Computed values

crystal & symmetry & system & theory & electron mobility in the photodiode [cm²/(V s)] & photodiode hole mobility μ$_h$ [cm²/(V s)] \\
\hline
monoclinic AsIO$_5$ & C2/c & wavelength: 248, thickness: 2000, diameter: 80, bias: 5, gap: HSE06, bands: semilocal & AMSET (on r2SCAN's bands) & 18.8 & 10.4 \\